{"compound": "W3MoS5Se3", "space_group": "Pm", "system": "neutral Mo-on-Se antisite (next to 1 Mo and 2 W), 24-atom cell", "method": "rev-vdW-DF2", "mean outward relaxation of the nearest neighbours around the defect [Å]": -0.077, "largest host-atom relaxation distance [Å]": 0.104}
{"compound": "Ca₈SrBa", "space_group": "P4/m, no. 83", "system": "neutral missing Ca atom (next to 1 Ba, 9 Ca and 2 Sr), supercell of 30 atoms", "method": "PBEsol", "mean outward relaxation of the nearest neighbours around the defect [Å]": -0.022, "largest host-atom relaxation distance [Å]": 0.316}
{"compound": "Cd3ZnS4", "space_group": "P-43m", "system": "neutral Cd vacancy, 32-atom cell", "method": "r2SCAN", "mean outward relaxation of the nearest neighbours around the defect [Å]": -0.110, "largest host-atom relaxation distance [Å]": 0.137}
{"compound": "Sc2GaAlO6", "space_group": "R3", "system": "neutral Sc vacancy (site 2 of 2), 40-atom cell", "method": "r2SCAN", "mean outward relaxation of the nearest neighbours around the defect [Å]": 0.149, "largest host-atom relaxation distance [Å]": 0.202}